At the r²SCAN level, the Fe2Co5Si (0 4 1) surface (space group #55) shows a workfunction of 4.89 eV.
At the r²SCAN level, the YIn2Pb (1 1 1) surface (space group #123) shows a workfunction of 3.87 eV.
At the r²SCAN level, the TaPd6Ag (1 1 2) surface (space group #123) shows a workfunction of 4.86 eV.
According to r²SCAN, the Sc2OsIr (1 1 1) surface (space group #225) has a workfunction of 3.89 eV.